[r²SCAN+rVV10] Rb2USnSe4 (space group P2/m): largest magnetic moment from the spin density integrated over an atomic sphere = 2.02 μ_B
[r2SCAN] Ti2Pd2GaAl (space group P-6m2): number of 4p electrons per gallium atom in filled states = 2.5, occupied Ga 4p band center relative to the Fermi level = -3.22 eV, number of 3p electrons per aluminum atom in filled states = 2.4, occupied Al 3p band center relative to the Fermi level = -2.98 eV
[r2SCAN] LaPt4Zn (space group F-43m): bare Drude plasma energy = 3.96 eV, lowest plasmon frequency = 10.81 eV, absorptance averaged over the solar spectrum in the opaque limit = 43 %, visible transmittance T_vis at a film thickness of 10 nm = 19 %, mean imaginary part of the interband dielectric function from 800 to 2500 nm = 35
[r2SCAN] yttrium fluoride (space group P63cm): average Bader volume per Y atom = 11.5 Å³, average Bader volume per F atom = 11.4 Å³
[HSE06] Eu5Si3O12F (space group P-1): calculated minimum direct band gap = 0.10 eV
[r²SCAN+U] NaCo2As3O10 (space group P-1): hole eff. mass (b direction) = 14 m_e
[r2SCAN] La6Zn5Al (space group Cmmm): R(450 nm) = 63 %, R(550 nm) = 62 %, R(633 nm) = 59 %, R(650 nm) = 59 %
[r2SCAN] Hf2NbRu5B2 (space group P4/mbm): DOS(E_F) (with SOC) = 0.29 per eV per atom, cohesion energy calculated with SO coupling = 6.84 eV/atom
[r2SCAN] Ta3FeRu2 (space group Cmmm): elastic stiffness C44 = 90.1 GPa, elastic stiffness C55 = 94.1 GPa, elastic stiffness C66 = 74.0 GPa
[HSE06] KCe2CuS4 (space group Cmcm): calculated minimum direct band gap = 2.10 eV
[r2SCAN] Rb2LuSi4O10F (space group P21/m): energy above hull (E_hull) = 0.0 meV per atom, E_coh = 6.12 eV/atom, ρ_calc = 3.85 g/cc
[r2SCAN] Na4MgGe2S6 (space group C2): electron DOS effective mass = 1.9 m_e, conduction-band effective DOS at room temperature = 6.4e+19 cm^-3, splitting between the lowest and second-lowest conduction bands = 0.97 eV, m_h* = 1.8 m_e, m_dh* = 4.0 m_e, N_v at room temperature = 2e+20 cm^-3